First-principles data

r2SCAN predicts that the nearest metal to an H on metal at an O vacancy holding two H (charge +2) in a-In–Ga–Zn–O with cation ratio In:Ga:Zn = 1:3:6 (remark: such values missed their lab check; a learned potential made the glass; some sites aren't minima in HSE06; some sites include a lasting rearrangement of the glass) has a ⁷¹Ga QCC magnitude (C_Q), avg. of 4 sites where the metal is Ga of 19.4 MHz, a ⁷¹Ga QCC magnitude (C_Q), min. of 4 sites where the metal is Ga of 11.1 MHz, a ⁷¹Ga QCC magnitude (C_Q), max. of 4 sites where the metal is Ga of 26.6 MHz and a standard deviation (1σ) of the magnitude of the ⁷¹Ga quadrupolar coupling constant C_Q over 4 sites where that atom is Ga of 6.4 MHz. BEEF-vdW on rescaled rev-vdW-DF2 geometries gives the NiSi(111) slab with one Ru atom substituted at the Ni site 0.5 Å below its Ni/Si-terminated surface (b < a < c setting) (remark: the same calculation in rev-vdW-DF2 missed its lab check on pure metals) an energy to replace one nickel atom with ruthenium, using solid ruthenium and ferromagnetic solid nickel as reservoirs of 0.28 eV and an energy change on moving the impurity to this site from an equivalent site 4.0 Å below the surface of 0.26 eV.